Calculated properties

formula & system & theory & remark & mean length of the stretching bonds [Å] \\
\hline
otherwise H-covered Si(001)-2×1 & band of the Si-B stretch of BH2 bonded to Ge and Si (mixed with the skeletal bend at Ge bonded to B and two Si; motion of the slab's own bonds; one mode per cell) at the reacting site after the step BH3(g) → BH2* + H* (at the two atoms of one dimer (bare Si and bare Ge)), 2.4 nm² cell & rev-vdW-DF2 & the product may have lower forms & 2.090 \\
(101)-oriented alpha-cristobalite SiO2 with 4.9 Q3 Si-OH surface sites per nm² & band of the Si-O stretch of OH bonded to Ru and Si (mixed with the motion of the slab's own bonds; bend of CH bonded to two C and Ru; one mode per cell) at the reacting site after the step O-H* + Ru(EtCp)(dmpd) → O-Ru(EtCp)* + Hdmpd (dmpd = 2,4-dimethylpentadienyl), computational cell 1.6 nm² in area & rev-vdW-DF2 & the product may have lower forms & 1.675 \\